First-principles data

Calculations on the reaction Al(Cp)* → Al* + (Cp)* on Al-terminated NiAl(100) with harmonic transition-state theory on optB88-vdW//rev-vdW-DF2 (remark: the same calculation in rev-vdW-DF2 missed its lab check on barriers; the barrier may be far too high, as the path may not begin at the reactant's lowest pose) yield a log10 of the backward rate constant in site⁻¹ s⁻¹ at 300 °C and unit coverages of -0.5 and a reactive sticking coefficient at 300 °C (log10) of 0.0.